DFT results

According to MEAM (force field), PtNi$_{2}$(010) [P2$_{1}$/m, monoclinic] (6.7 Å film) has a specific surface energy of 1.92 J m-2.

According to DFT-PBEsol, the (010) surface of In3GaP2As2 [Cm] (10.4 Å film) has a specific surface energy of 0.62 J m-2.